When MoHf2B6 in #191 is calculated with r2SCAN meta-GGA, the logarithmic volume derivative of the magnetic moment is 2.13 and the bulk modulus is 267 GPa.
When Cs3BAs2 in #15 is calculated with r2SCAN+rVV10, the elastic stiffness C46 is 0.9 GPa.
When AuHgBr4 in #15 is calculated with r2SCAN+rVV10, the hole DOS effective mass is 6.2 mₑ, the 300 K effective density of valence-band states NV is 3.9e+20 per cm³ and the splitting between the top valence band and the next same-spin band is 0.00 eV.
When InCdKCl4 in #11 is calculated with r2SCAN+rVV10, the mean K Bader volume is 21.3 Å3, the mean Cd Bader volume is 19.1 Å3, the mean In Bader volume is 30.1 Å3 and the mean Cl Bader volume is 34.2 Å3.
When Nb2CTeSe in #156 is calculated with r2SCAN+rVV10, the unscreened plasma energy of the conduction electrons is 1.83 eV, the smallest principal Drude plasma energy ħω_p is 0.71 eV, the lowest plasmon excitation energy is 20.72 eV, the fraction of incident sunlight absorbed by an opaque specimen is 50 %, the visible transmittance T_vis at a film thickness of 10 nm is 30 % and the width of the energy range where the principal components of Re ε differ in sign is 0.00 eV.
When C12H20N2O2 in #15 is calculated with r2SCAN+rVV10, the average volume per atom is 8 Å^3/atom.
When BiGaSe3O9 in #19 is calculated with r2SCAN meta-GGA, the nearest-neighbour bond length d(Se–O) is 1.69 Å, the nearest-neighbour bond length d(Ga–O) is 1.94 Å and the nearest-neighbour bond length d(Bi–O) is 2.21 Å.
We ran r2SCAN shifted to the HSE06 gap on Y2O2S in #194 and found that its threshold energy for direct absorption of 1 per micrometer is 4.48 eV, its calculated onset–gap separation (E_onset − E_gap) is 0.50 eV, its threshold energy for direct absorption of 10 per micrometer is 5.39 eV, its α_direct at λ = 589 nm is 0.00 per μm and its limiting efficiency of a 0.5-micrometre-thick solar cell based on the direct absorption spectrum is 0.0 %.